compound	symmetry	method	Fröhlich α (greater of the electron and hole values)
antifluorite Na$_{2}$Po	-	PBEsol's bands and phonons, by Fröhlich's formula	2.0
KBaSb	P63/mmc	PBEsol's bands and phonons, by Fröhlich's formula	1.0